- uncovered (100) face of copper, surface Cu atom (bonded to 8 Cu, and to Xe of the adsorbate; level with the adsorbate-free surface's top heavy atom) beside reacted XeF2 (split into Xe (on Cu) and 2 × F (on Cu)), adsorbate coverage of 0.99 per nm²: r²SCAN+rVV10 (remark: other products may be lower) shortest Cu–Cu bond length 2.46 Å, largest bonded Cu–Cu distance 2.56 Å, distance from surface Cu to the bonded Xe atom of the adsorbate 3.10 Å